P at a Σ = 13 (314̄0)[0001] symmetric tilt GB in hexagonal close-packed Ru (substituting on the most open Ru site, one solute atom per 0.83 nm²) was studied in r2SCAN (remark: this method missed its lab check), where its impurity segregation energy with respect to the substitutional position in bulk Ru (negative = attractive) equals -0.33 eV.